1. InGaZnO4 (R3m) with [Ta_In] = 4.9×10²⁰ cm⁻³ (4% of all In sites), Ga and Zn on separate crystal planes, periodically arranged neutral dopants, cell fixed to the undoped r2SCAN one, spin-orbit interaction omitted: TASK on r2SCAN geometries (remark: the same calculation in HSE06 missed its lab check) theoretical Δ(EC − EV) of the pristine host with the same density n of jellium-compensated electrons -0.027 eV, shift of the absorption edge to higher energy in the dopant-free host with the same number of extra electrons in jellium 1.041 eV, optical effective mass m*_opt of the dopant-free host with as many extra electrons and a uniform neutralizing background 0.417 m_0, unscreened ħω_p (undoped host, same electron count, jellium background) 1.80 eV
2. transition state in the aqueous oxidation of the Ge-Ge bond of GeH2(GeH3)-GeH3 (a cluster model of germanium) by H2O2, 6 further explicit waters, etchant at 1 mol/L, one-step oxidation; at this point: 2 Ge-O bonds form, Ge-Ge breaks and O-O breaks: B3LYP-D4/C-PCM germanium–germanium separation along the bond to the leaving group 2.541 Å, magnitude of the imaginary vibrational frequency 546 cm-1, bond-forming Ge–O distance 2.191 Å, ∠(incoming group···central atom–leaving group) 67 °
3. gas-phase oxidative addition Rh(hfac)(CO) + H2O → RhH(hfac)(OH)(CO), hfac: hexafluoroacetylacetonate: PBE0-D3(BJ)//ωB97X-D3(BJ) (remark: the same calculation in ωB97M-V missed its lab check on activation energies) 298 K activation enthalpy for the singlet channel measured from the separated-reactant asymptote 10.5 kJ/mol
4. interstitial N at the Σ3 (111)[1-10] symmetric tilt grain boundary in CsCl-type IrAl, most stable interstitial site, one solute atom per 0.62 nm²: r2SCAN (remark: not checked against measurements) ΔE for moving the solute from an interstitial site in bulk IrAl to the segregation site (negative = downhill) -2.29 eV